{"compound": "one Ti atom on suspended single-layer 1H-MoS2 containing one Mo vacancy", "system": "as adsorbed", "method": "r²SCAN+rVV10", "remark": "this method missed its lab check", "distance of the atom from the monolayer mid-plane [Å]": 0.00}